Computed values

We ran HSE on CdMoO2(PO4) [P21/c] and found that its clamped-ion dielectric permittivity ε(∞) is 3.50, its refractive index is 1.87, its birefringence is 0.050, its normal-incidence reflectivity from ε<sub>∞</sub> is 0.092 and its clamped-ion polarisability is 12.6 Å³ per formula unit.